SrAgTeF (P4/nmm) by r2SCAN+SOC → SOC-induced valence-band spin splitting 0.00 meV, valence-band spin-splitting coefficient α 0.00 eV Å, spin splitting of the conduction band 0.00 meV, linear spin-splitting coefficient of the conduction band 0.00 eV Å
LaHI2 (R3m) by r2SCAN+SOC → SOC-induced valence-band spin splitting 2 meV, spin splitting of the conduction band 0.00 meV
LaV2O6(IO3) (Pbcm) by r2SCAN+SOC → SOC-induced valence-band spin splitting 0.00 meV, valence-band spin-splitting coefficient α 0.00 eV Å, spin splitting of the conduction band 0.00 meV, linear spin-splitting coefficient of the conduction band 0.00 eV Å
NaAlW2O8 (C2/c) by r2SCAN+SOC → SOC-induced valence-band spin splitting 0.00 meV, valence-band spin-splitting coefficient α 0.00 eV Å, spin splitting of the conduction band 0.00 meV, linear spin-splitting coefficient of the conduction band 0.00 eV Å
C8H8Cl2N2 (P21/c) by r2SCAN+SOC → SOC-induced valence-band spin splitting 0.00 meV, valence-band spin-splitting coefficient α 0.00 eV Å, spin splitting of the conduction band 0.00 meV, linear spin-splitting coefficient of the conduction band 0.00 eV Å
CsMgAsO4·6H2O (F-43m) by r2SCAN+SOC → SOC-induced valence-band spin splitting 0.00 meV, spin splitting of the conduction band 0.00 meV
K2SbCl5 (P21/c) by r2SCAN+SOC → SOC-induced valence-band spin splitting 0.00 meV, valence-band spin-splitting coefficient α 0.00 eV Å, spin splitting of the conduction band 0.00 meV, linear spin-splitting coefficient of the conduction band 0.00 eV Å
BaGaB4O8(OH)·H2O (P-1) by r2SCAN+SOC → SOC-induced valence-band spin splitting 0.00 meV, valence-band spin-splitting coefficient α 0.00 eV Å, spin splitting of the conduction band 0.00 meV, linear spin-splitting coefficient of the conduction band 0.00 eV Å
CaCN2 (Pnma) by r2SCAN+SOC → SOC-induced valence-band spin splitting 0.00 meV, valence-band spin-splitting coefficient α 0.00 eV Å, spin splitting of the conduction band 0.00 meV, linear spin-splitting coefficient of the conduction band 0.00 eV Å
C22H36CdN6O10S4 (P-1) by r2SCAN+SOC → SOC-induced valence-band spin splitting 0.00 meV, valence-band spin-splitting coefficient α 0.00 eV Å, spin splitting of the conduction band 0.00 meV, linear spin-splitting coefficient of the conduction band 0.00 eV Å
Na2Pb(OH)6 (R-3) by r2SCAN+SOC → SOC-induced valence-band spin splitting 0.00 meV, valence-band spin-splitting coefficient α 0.00 eV Å, spin splitting of the conduction band 0.00 meV, linear spin-splitting coefficient of the conduction band 0.00 eV Å
C10H18Cl2N2O4Zn (C2/c) by r2SCAN+SOC → SOC-induced valence-band spin splitting 0.00 meV, valence-band spin-splitting coefficient α 0.00 eV Å, spin splitting of the conduction band 0.00 meV, linear spin-splitting coefficient of the conduction band 0.00 eV Å
CeZrN2Te (P21/m) by r2SCAN+SOC → SOC-induced valence-band spin splitting 0.00 meV, valence-band spin-splitting coefficient α 0.00 eV Å, spin splitting of the conduction band 0.00 meV, linear spin-splitting coefficient of the conduction band 0.00 eV Å
C16H16I2O14Zn2 (C2) by r2SCAN+SOC → SOC-induced valence-band spin splitting 4 meV, valence-band spin-splitting coefficient α 0.07 eV Å, spin splitting of the conduction band 5 meV
Ac2ONBr (I-4m2) by r2SCAN+SOC → SOC-induced valence-band spin splitting 43 meV, spin splitting of the conduction band 0.00 meV, linear spin-splitting coefficient of the conduction band 0.06 eV Å
Ca3Si9B36C (R3m) by r2SCAN+SOC → SOC-induced valence-band spin splitting 0.00 meV, spin splitting of the conduction band 0.00 meV